Calculated properties

## HfZr₂Zn₃Al₆ [C2/m, no. 12]
r2SCAN results
mean distance from Hf to its 12 nearest neighbours: 2.858 Å
mean distance from Zr to its 12 nearest neighbours: 2.865 Å

## Hf₃Ti₃In₂ [C222, no. 21]
r2SCAN results
mean distance from Hf to its 12 nearest neighbours: 3.049 Å